Y2Pt2Sn (P4/mbm), (100) surface, 3.8 Å film
functional: r²SCAN+SOC
remark: doubtful
DOS near E$_F$ (about ±0.2 eV): 0.536 states/eV per atom

Co$_3$IrRu, (010)-cut slab, ~7 Å thick, indexed on the ordered crystal's axes, outermost Co replaced by Mn
functional: r²SCAN
DOS near E$_F$ (about ±0.2 eV): 0.939 states/eV per atom
spin polarization near the Fermi level: -9.70 %
max. atomic spin moment m$_s$: 4.132 μ_B

AuNb$_4$ (C2/m, no. 12)
functional: mBEEF
DOS near E$_F$ (about ±0.2 eV): 0.884 states/eV per atom

Co$_2$Ni$_2$Ru(100) surface (C2/m, no. 12), slab thickness = 3.6 Å
functional: HISS
DOS near E$_F$ (about ±0.2 eV): 0.315 states/eV per atom
spin polarization near the Fermi level: -21.47 %
max. atomic spin moment m$_s$: 2.121 μ_B

TiSTe (P2/m), sheet, 4 layers
functional: r²SCAN+rVV10
DOS near E$_F$ (about ±0.2 eV): 0.265 states/eV per atom

MgLaIrSi2 (I-4m2), (100) surface, 8.2 Å film
functional: N12
DOS near E$_F$ (about ±0.2 eV): 0.703 states/eV per atom

La2CoPtGe4 (Amm2), (010) surface, 6.4 Å film
functional: r²SCAN
DOS near E$_F$ (about ±0.2 eV): 0.949 states/eV per atom

Ta5Rh4Pd (P4/mmm), (101) surface, 8.4 Å film
functional: r²SCAN+SOC
DOS near E$_F$ (about ±0.2 eV): 0.793 states/eV per atom

Al$_3$Ti$_4$(0001) surface (P6$_3$/m, no. 176), slab thickness = 4.5 Å
functional: PBEsol
DOS near E$_F$ (about ±0.2 eV): 1.637 states/eV per atom

Hf$_2$PSe$_2$ (R$\bar{3}$m, no. 166), two-dimensional (2D) nanosheet, 1-layer-thick film
functional: r²SCAN+D3(BJ)
DOS near E$_F$ (about ±0.2 eV): 0.294 states/eV per atom

ordered Hf$_{0.5}$Ti$_{0.5}$C(100) surface (Pmmn, no. 59), slab thickness = 9.5 Å
functional: HISS+SOC
DOS near E$_F$ (about ±0.2 eV): 0.158 states/eV per atom

La$_4$Pd$_2$Sn$_5$(110) surface (C2/m, no. 12), slab thickness = 8.6 Å
functional: vdW-DF-C09
DOS near E$_F$ (about ±0.2 eV): 0.679 states/eV per atom

NiPt$_3$W(001) surface (C2/c, no. 15), slab thickness = 8.8 Å
functional: HSE06
DOS near E$_F$ (about ±0.2 eV): 0.475 states/eV per atom

SnV (I4/mmm, no. 139)
functional: BEEF-vdW
DOS near E$_F$ (about ±0.2 eV): 0.807 states/eV per atom
mean Fermi speed: 2.891 10⁵ m/s

Bi$_4$Sc$_5$Te (I4/m, no. 87)
functional: HISS
DOS near E$_F$ (about ±0.2 eV): 0.227 states/eV per atom

AgCoLa$_2$(010) surface (P2$_1$/m, no. 11), slab thickness = 6.7 Å
functional: HSE06
DOS near E$_F$ (about ±0.2 eV): 0.515 states/eV per atom